DFT results

* clean wurtzite ZnO(10$\bar{1}$0), surface O atom (bonded to 2 Zn, and to Si of the adsorbate; 0.1 Å below the adsorbate-free surface's top heavy atom) beside the adsorbed product of the step SiCl3* → SiCl2* + Cl* (earlier: Si2Cl6 dissociates at its bond to SiCl3; SiCl3 = trichlorosilyl), coverage 0.75 per nm²: r²SCAN+rVV10 (remark: the product may have lower forms) O–Zn bond length 2.01 Å, d(O–Si_ads) 1.63 Å